First-principles data

Compound, Space group, experiment, Functional, Remark, Enthalpy of formation [eV atom⁻¹]
antifluorite Cu2Se, Fm-3m, formation enthalpy -55 kJ/mol (α cubic), AM05, -, 0.2
orthorhombic cadmium sulphide (CdS), Cmc2_1, "CdS (P63mc): formation enthalpy -149 kJ/mol, or -0.772 eV/atom (298 K)", GGA-PBEsol, doubtful, -0.6
monoclinic Ti2VMoN4, Cm, -, GGA-PBE, -, -1.2
tetragonal BaSrHfSnO6, P4/n, -, SevenNet-l3i5 (machine-learned potential), -, -2.8